Calculated properties

the transition state of the gas-phase protolysis TiF4 + CH3C(O)OH → Ti(CH3C(O)O)F3 + HF, singlet path | ωB97X-D3(BJ) | length of the breaking Ti–F bond 2.28 Å | MBO of the breaking Ti–F bond 0.29 | length of the breaking H–O bond 1.63 Å | MBO of the breaking H–O bond 0.11 | Ti-O distance (forming bond) 1.97 Å | forming-bond Ti-O Mayer BO 0.91